Compound, Symmetry, System, Functional, Mean atomic volume [A^3/atom]
cubic Na2LiMnF6, "Fm-3m, no. 225", -, PET-OMat-S (machine-learned potential), 12.1
hexagonal ZrNbN2, "P-6m2, no. 187", +1.5% biaxial strain parallel to (0001), DFT-LDA, 11.1